Computed values

r2SCAN meta-GGA predicts that a neutral V(Ge) center in Cu2 Ge1 S1 Te2 (#8) (30-atom supercell) has a DOS within ~0.4 eV of E_F of 0.456 states/eV per atom. r2SCAN meta-GGA predicts that a Mo(V) center in A15 V3Pd (#223) (doped with 4.17% molybdenum) has a DOS within ~0.4 eV of E_F of 1.261 states/eV per atom. HSE03 predicts that a neutral Cu vacancy (site 1 of 3) in ZrCu7Al5 (C2) (26-atom cell) has a DOS within ~0.4 eV of E_F of 0.275 states/eV per atom. DFT (PBEsol) gives a Ni(Ti) center in Co7 Ge6 Ti4 (#229) (doped with 12.5% nickel) a DOS within ~0.4 eV of E_F of 0.666 states/eV per atom. DFT (PBEsol) gives a neutral V(B) center (site 3 of 5) in As1 B5 Ga2 N6 (#8) (42-atom supercell) a DOS within ~0.4 eV of E_F of 0.113 states/eV per atom. HSEsol gives Sn1 Ti17 (#67) (dopants far apart) a DOS within ~0.4 eV of E_F of 0.646 states/eV per atom. r2SCAN meta-GGA gives As1 Nb2 P1 Rh2 (#11) a DOS within ~0.4 eV of E_F of 0.557 states/eV per atom, a G_H of 81.88 GPa, a VRH Young's modulus of 218.9 GPa, a mixing energy relative to NbRhP and NbRhAs in the Pnma structure of -2.313 meV atom⁻¹, a ν_H of 0.337 and a longitudinal acoustic velocity (polycrystalline average) of 5.983 km/s. HSE06 hybrid DFT predicts that an As(Cr) center in rock-salt chromium nitride (#225) (1/16 substitution) (remark: not the ground state) has a DOS within ~0.4 eV of E_F of 0.078 states/eV per atom, a spin polarization near E_F of -0.56 %, a total magnetization of the cell of 43.47 μB and a largest local spin magnetic moment μ_spin of 2.628 μB. r2SCAN meta-GGA gives a Fe(Cu) center in Cu2 Ga1 Ni3 (#164) (1/12 substitution) a DOS within ~0.4 eV of E_F of 0.506 states/eV per atom, a spin polarization near E_F of -8.97 %, a total magnetization of the cell of 5.264 μB and a largest local spin magnetic moment μ_spin of 3.155 μB. DFT (PBEsol) gives Ag3 Ba2 Bi4 Pd1 (#115) a DOS within ~0.4 eV of E_F of 0.412 states/eV per atom. optB88-vdW gives a neutral Rh(Zn) center in Ca2 Rh3 Zn1 (#166) (24-atom supercell) a DOS within ~0.4 eV of E_F of 0.766 states/eV per atom. HSEsol predicts that a neutral V(Nb) center (site 4 of 5) in Al1 Nb14 Ti1 (#123) (32-atom supercell) has a DOS within ~0.4 eV of E_F of 0.859 states/eV per atom. mBEEF predicts that a neutral Pd(Rh) center in Ga2 La1 Pd1 Rh1 (#129) (30-atom supercell) has a DOS within ~0.4 eV of E_F of 0.549 states/eV per atom. r2SCAN meta-GGA predicts that Sn substituting for Sb (site 2 of 4) in Fe3ZnSb8 (P2/m) (1 in 16) has a DOS within ~0.4 eV of E_F of 0.459 states/eV per atom, a spin polarization near E_F of -30.80 %, a total magnetization of the cell of 8.582 μB and a largest local spin magnetic moment μ_spin of 1.870 μB. MS-PBEl predicts that As4 Ca1 Sb4 Sr15 (#44) has a DOS within ~0.4 eV of E_F of 0.462 states/eV per atom. optB88-vdW gives a Pt(Ag) center in Ag1 Al5 Ga2 (#12) (1/4 substitution) a DOS within ~0.4 eV of E_F of 0.351 states/eV per atom. DFT-LDA gives B substituting for Te in NiAs-type ScTe (P63/mmc) (5.56% B) a DOS within ~0.4 eV of E_F of 0.774 states/eV per atom. DFT (PBEsol) predicts that a neutral v(Al) center in Al3 V1 Zr2 (#166) (24-atom supercell) has a DOS within ~0.4 eV of E_F of 0.944 states/eV per atom. r²SCAN+SOC gives a Tl(In) center in In1 La3 O1 (#166) (1/7 substitution) a DOS within ~0.4 eV of E_F of 0.681 states/eV per atom. HSE06 hybrid DFT gives a neutral Mo(Nb) center in Mo6 Nb1 Ti1 (#123) (32-atom supercell) a DOS within ~0.4 eV of E_F of 0.502 states/eV per atom. AM05 gives Ba1 Hg4 Sr1 (#216) a DOS within ~0.4 eV of E_F of 0.687 states/eV per atom. r²SCAN+rVV10 predicts that Ga1 Hf4 In1 (#124) has a DOS within ~0.4 eV of E_F of 0.938 states/eV per atom. DFT (PBEsol) gives a neutral V(Si) center (site 1 of 7) in Si7 Sn3 (#44) (30-atom supercell) a DOS within ~0.4 eV of E_F of 0.219 states/eV per atom. HSE06 hybrid DFT gives a Cd(Pd) center (site 1 of 2) in Au3 Pd4 Y1 (#51) (1/16 substitution) a DOS within ~0.4 eV of E_F of 0.246 states/eV per atom.